Relaxed structures from a DFT study of an ordered monolayer of the alcohol C8H18O (R-OH → RO* + ½ H2, R = octyl) on bare NiAl(110)

They can include metastable forms, forms that only their symmetry keeps from distorting, and reference structures, such as a clean host or a free molecule. Many lattices were held, and may come from another functional. Learned potentials proposed many of the starting structures, and made any amorphous part.

A slab (8 Al, 8 C, 17 H, 8 Ni and 1 O atoms), relaxed in rev-vdW-DF2 with the first 8 atoms held:
42
Lattice="-2.8575 4.0411 0 -2.8575 -4.0411 0 0 0 36" pbc="T T F"
Ni -2.857 -2.02 1
Al -4.286 0 1
Al -1.429 0 1
Ni -2.857 2.021 1
Al -1.429 -2.021 3.021
Ni -2.857 0 3.021
Ni 0 0 3.021
Al -1.429 2.021 3.021
Ni -2.857 -2.009 5.013
Al -4.279 0.013 5.034
Al -1.437 0.013 5.037
Ni -2.858 2.033 5.134
Ni -2.856 -3.977 6.916
Ni -2.863 -0.06 6.983
Al -4.27 -2.009 7.243
Al -1.439 -1.999 7.245
O -2.842 1.668 8.522
H -4.702 0.333 9.818
C -2.789 1.297 9.922
H -2.165 0.387 10.005
H -1.909 -2.046 10.426
C -4.181 1.055 10.479
H -2.277 2.111 10.472
H -0.437 -0.311 11.822
H -3.613 -0.432 11.946
C -4.158 0.533 11.915
C -2.703 -3.702 12.496
H -3.232 -2.727 12.509
H -3.584 1.224 12.563
H -1.849 -1.065 13.824
H -2.182 2.803 13.88
C -2.698 3.785 13.903
C -1.237 -0.434 14.498
H -1.749 0.548 14.534
H -4.948 0.384 14.571
H -3.264 -1.838 15.832
C -1.228 -1.05 15.898
H -3.578 2.008 15.854
C -2.629 -1.217 16.487
H -0.612 -0.423 16.569
H -3.13 -0.241 16.6
H -2.6 -1.694 17.479

A slab (8 Al, 8 C, 17 H, 8 Ni and 1 O atoms), relaxed in rev-vdW-DF2 with the first 8 atoms held:
42
Lattice="5.7149 0 0 0 4.0411 0 0 0 36" pbc="T T F"
Al 1.429 0 1
Al 4.286 0 1
Ni 0 2.021 1
Ni 2.857 2.021 1
Ni 0 0 3.021
Ni 2.857 0 3.021
Al 1.429 2.021 3.021
Al 4.286 2.021 3.021
Ni 2.858 2.012 5.023
Al 1.438 4.027 5.023
Al 4.277 4.027 5.027
Ni 5.713 2 5.133
Ni 0.004 4.026 6.863
Ni 2.855 4.022 6.965
Al 1.447 1.997 7.298
Al 4.255 1.996 7.302
O 5.691 2.335 8.586
H 1.707 3.93 9.842
C 5.614 2.778 9.965
H 4.92 3.64 10.004
H 1.942 2.273 10.406
C 1.272 3.15 10.497
H 5.167 1.958 10.562
H 3.084 0.722 11.807
C 1.244 3.632 11.947
H 0.582 0.474 12.036
H 3.299 3.103 12.372
C 2.64 3.989 12.464
H 0.8 2.853 12.597
H 4.486 1.581 13.771
C 2.651 0.441 13.91
H 1.989 1.323 14.003
H 4.712 3.96 14.322
C 4.047 0.798 14.422
H 2.209 3.705 14.565
H 0.192 2.439 15.715
C 4.062 1.286 15.872
H 3.384 2.154 15.968
H 0.421 0.796 16.349
C 5.459 1.665 16.362
H 3.64 0.499 16.525
H 5.438 2.06 17.39

A slab (8 Al, 8 C, 17 H, 8 Ni and 1 O atoms), relaxed in rev-vdW-DF2 with the first 8 atoms held:
42
Lattice="-2.8575 4.0411 0 -2.8575 -4.0411 0 0 0 36" pbc="T T F"
Ni -2.857 -2.02 1
Al -4.286 0 1
Al -1.429 0 1
Ni -2.857 2.021 1
Al -1.429 -2.021 3.021
Ni -2.857 0 3.021
Ni 0 0 3.021
Al -1.429 2.021 3.021
Ni -2.858 -2.029 4.998
Al -4.289 -0.009 5.036
Al -1.428 -0.009 5.029
Ni -2.856 2.008 5.148
Ni -2.869 -3.961 6.937
Ni -2.852 -0.085 6.928
Al -4.289 2.008 7.263
Al -1.435 2.02 7.294
O -2.88 2.136 8.588
H -0.485 -0.405 9.945
C -2.988 2.587 9.958
H -2.033 -2.418 10.133
H -1.978 2.574 10.408
C -3.962 1.713 10.731
H -3.553 0.688 10.822
H -1.807 -0.71 11.976
C -1.447 -1.75 12.104
H -3.407 -2.654 12.192
H -3.392 2.36 12.728
C -2.514 -2.557 12.842
H -5.006 0.451 13.008
H -3.289 -0.905 13.998
C -2.925 -1.936 14.175
H -2.03 1.196 14.262
H -2.034 -1.832 14.823
C -1.142 1.312 14.916
H -0.776 0.284 15.107
H -4.802 -1.068 16.038
C -1.567 1.952 16.237
H -3.534 1.017 16.368
H -3.534 -1.961 16.88
C -2.627 1.145 16.983
H -2.254 0.138 17.231
H -2.925 1.634 17.924

A slab (20 Al, 16 C, 34 H, 20 Ni and 2 O atoms), relaxed in rev-vdW-DF2 with the first 20 atoms held:
92
Lattice="2.8575 8.0821 0 -5.7149 4.0411 0 0 0 36" pbc="T T F"
Ni -2.857 2.021 1
Ni 0 2.021 1
Al -4.286 4.041 1
Al -1.429 4.041 1
Al 1.429 4.041 1
Ni -2.857 6.062 1
Ni 0 6.062 1
Al -1.429 8.082 1
Al 1.429 8.082 1
Ni -2.858 10.103 1
Ni 0 0 3.021
Al -1.429 2.021 3.021
Ni -2.857 4.041 3.021
Ni 0 4.041 3.021
Al -4.286 6.062 3.021
Al -1.429 6.062 3.021
Al 1.429 6.062 3.021
Ni -2.857 8.082 3.021
Ni 0 8.082 3.021
Al -1.429 10.103 3.021
Al -4.281 4.04 5.015
Ni -2.849 6.049 5.01
Al -4.288 8.07 5.044
Al -1.415 8.074 5.028
Al 1.41 8.068 5.027
Ni -0.004 10.102 5.025
Ni -0.01 2.032 5.128
Al -1.431 4.031 5.059
Ni -0.007 6.04 5.058
Ni -2.843 10.082 5.14
Ni -0.002 0.016 6.856
Ni -2.832 8.013 6.914
Ni -2.902 4.016 6.966
Ni 0.016 4.13 6.981
Ni -0.01 8.092 6.986
Al -1.445 6.066 7.2
Al -1.453 2.014 7.263
Al -4.265 6.036 7.256
Al 1.436 6.08 7.275
Al -1.424 10.091 7.337
O 0.027 2.499 8.504
O -2.88 10.24 8.624
H -1.084 4.588 9.604
H 1.411 8.057 9.772
C 0.09 2.841 9.92
C -2.895 10.514 10.048
H -2.027 3.182 10.079
H 1.054 3.358 10.09
H 0.67 6.521 10.213
C -1.084 3.722 10.294
H -2.016 11.148 10.276
C 1.533 7.179 10.437
H 0.097 1.895 10.496
H -2.772 9.554 10.587
H -2.192 6.022 11.234
H 0.257 9.359 11.45
C -1.093 4.229 11.734
H -3.211 4.656 11.696
C 1.474 7.633 11.895
H -0.672 7.928 11.901
H -0.143 4.753 11.956
C -2.27 5.183 11.955
H 2.387 8.208 12.146
C 0.241 8.503 12.154
H -1.153 3.383 12.446
H 1.47 6.758 12.573
H -3.486 7.521 12.84
H -3.832 2.733 13.069
H -4.502 6.141 13.277
C -2.379 5.736 13.373
H -1.992 9.442 13.519
H -1.445 6.272 13.636
C -3.571 6.676 13.554
C 0.133 9.03 13.584
C -1.055 9.972 13.784
H -1.789 1.479 13.852
H -2.46 4.899 14.093
H 0.056 8.181 14.292
H 0.829 4.948 14.46
H -5.149 4.243 14.689
H -0.143 3.541 14.944
C -3.706 7.224 14.975
C 0.791 4.09 15.153
H 2.406 6.911 15.174
H -2.786 7.778 15.24
C -1.169 10.526 15.204
C -2.358 11.469 15.382
H -3.089 2.971 15.464
H -3.766 6.378 15.684
H -1.251 9.685 15.918
H 0.724 4.488 16.177
H -5.269 3.788 16.406

A slab (20 Al, 16 C, 34 H, 20 Ni and 2 O atoms), relaxed in rev-vdW-DF2 with the first 20 atoms held:
92
Lattice="2.8575 8.0821 0 -5.7149 4.0411 0 0 0 36" pbc="T T F"
Ni -2.857 2.021 1
Ni 0 2.021 1
Al -4.286 4.041 1
Al -1.429 4.041 1
Al 1.429 4.041 1
Ni -2.857 6.062 1
Ni 0 6.062 1
Al -1.429 8.082 1
Al 1.429 8.082 1
Ni -2.858 10.103 1
Ni 0 0 3.021
Al -1.429 2.021 3.021
Ni -2.857 4.041 3.021
Ni 0 4.041 3.021
Al -4.286 6.062 3.021
Al -1.429 6.062 3.021
Al 1.429 6.062 3.021
Ni -2.857 8.082 3.021
Ni 0 8.082 3.021
Al -1.429 10.103 3.021
Al -4.312 4.048 4.999
Al -1.431 8.089 5.03
Al 1.442 8.087 5.027
Ni -2.843 10.095 4.999
Ni -0.003 2.048 5.064
Al -1.423 4.047 5.083
Al 1.43 4.044 5.07
Ni -0.012 6.04 5.079
Ni -2.848 6.065 5.062
Ni -0.008 10.106 5.141
Ni -2.999 4.106 6.877
Ni 0.009 8.011 6.897
Ni -5.678 4.047 6.975
Ni 0.047 4.026 7.048
Ni -2.809 8.128 6.99
Al 1.516 6.095 7.121
Al -1.417 1.983 7.198
Al -4.294 6.109 7.196
Al -1.467 6.136 7.275
Al -1.395 10.094 7.362
O -2.707 2.082 8.589
O -1.057 5.048 8.653
H -0.476 2.538 9.834
H 1.097 6.304 9.783
H -0.724 0.789 9.863
H 1.165 4.543 9.95
C -2.525 1.954 10.025
C -0.818 5.357 10.034
C -1.053 1.736 10.336
C 0.666 5.45 10.346
H -1.33 6.31 10.28
H -0.288 9.19 10.376
H -2.907 2.88 10.497
H -1.288 4.566 10.651
H -4.525 4.735 11.522
H -4.401 6.495 11.459
H -2.789 10.578 11.549
H -2.754 8.812 11.588
C -0.688 1.724 11.819
C 0.989 5.609 11.829
C -4.886 5.664 12.008
C -3.216 9.698 12.07
H 0.515 6.527 12.23
H -1.192 0.883 12.332
H -1.06 2.648 12.307
H 0.552 4.765 12.398
H -2.52 4.714 13.134
H -2.455 6.48 13.063
H -0.853 10.588 13.235
H -0.879 8.819 13.252
C -4.428 5.686 13.467
C -2.817 9.732 13.544
C -2.907 5.634 13.619
C -1.303 9.715 13.75
H 0.905 2.562 13.958
H -4.883 4.837 14.015
H -3.249 10.63 14.029
H -3.266 8.862 14.064
H -0.448 6.489 14.702
H -0.5 4.714 14.773
H -1.746 2.48 14.911
H 1.072 8.785 14.956
C -2.439 5.674 15.076
C -0.917 5.634 15.217
C -0.88 9.724 15.219
C -2.22 1.614 15.402
H -2.886 4.824 15.624
H -2.834 6.588 15.558
H -1.333 8.855 15.732
H -1.299 10.621 15.713
H -0.606 5.666 16.273
H -1.936 1.633 16.466

A slab (20 Al, 16 C, 34 H, 20 Ni and 2 O atoms), relaxed in rev-vdW-DF2 with the first 20 atoms held:
92
Lattice="2.8575 8.0821 0 -5.7149 4.0411 0 0 0 36" pbc="T T F"
Ni -2.857 2.021 1
Ni 0 2.021 1
Al -4.286 4.041 1
Al -1.429 4.041 1
Al 1.429 4.041 1
Ni -2.857 6.062 1
Ni 0 6.062 1
Al -1.429 8.082 1
Al 1.429 8.082 1
Ni -2.858 10.103 1
Ni 0 0 3.021
Al -1.429 2.021 3.021
Ni -2.857 4.041 3.021
Ni 0 4.041 3.021
Al -4.286 6.062 3.021
Al -1.429 6.062 3.021
Al 1.429 6.062 3.021
Ni -2.857 8.082 3.021
Ni 0 8.082 3.021
Al -1.429 10.103 3.021
Ni -2.851 2.017 5.013
Al -4.276 4.039 5.041
Al -1.426 4.039 5.019
Ni -2.85 6.052 5.019
Al -4.278 8.089 5.043
Al -1.446 8.09 5.023
Ni 0.005 2.022 5.104
Ni 0.002 6.079 5.06
Al 1.427 8.088 5.061
Ni -2.887 10.115 5.134
Ni -0.006 4.091 6.908
Ni -0.052 8.064 6.937
Ni -2.824 12.029 6.936
Ni -2.814 4.037 6.959
Ni -2.859 8.066 6.976
Al -1.442 2.021 7.231
Al -4.283 6.083 7.228
Al -1.457 6.053 7.207
Al -1.378 10.072 7.172
Al 1.415 6.035 7.528
O -0.021 1.486 8.435
O 1.534 6.3 9.264
H -4.284 3.714 9.542
H -2.936 7.941 9.729
C -0.046 1.165 9.873
H 1.953 8.571 10.026
H -3.618 5.24 10.141
H 0.514 4.757 10.234
C -4.463 4.533 10.265
H -0.209 2.118 10.41
C 1.396 5.426 10.368
C -3.064 8.627 10.592
H -2.186 9.301 10.569
H -3.085 2.365 11.137
H 1.193 6.04 11.27
H -1.718 6.258 11.326
C -4.456 3.947 11.675
H -2.299 3.795 11.816
H -2.483 11.376 11.803
C -3.182 3.135 11.929
H -3.967 7.18 11.935
C -3.081 7.846 11.902
H -0.928 7.678 12.014
C -1.813 7.02 12.126
H -4.55 4.749 12.432
H -3.206 8.552 12.746
H 1.044 8.923 12.73
H -0.407 4.741 12.988
C -3.141 2.455 13.297
H -0.986 2.261 13.383
H -1.175 9.888 13.41
C -1.879 1.619 13.517
C -1.772 6.345 13.498
H -2.654 5.686 13.612
H 0.383 6.191 13.614
C -0.5 5.537 13.753
H -3.219 3.219 14.094
H -1.874 7.12 14.283
H 2.371 7.394 14.348
H 0.929 3.287 14.657
C 1.036 9.035 14.893
H -5.369 4.772 15.021
H 0.138 8.401 15.024
C -0.448 4.91 15.147
C 2.295 8.194 15.104
H -1.334 4.262 15.286
H -3.993 8.779 15.309
C 0.825 4.101 15.395
H -1.884 1.732 15.675
H -0.534 5.71 15.906
H 2.305 7.717 16.097
H 0.831 3.646 16.398
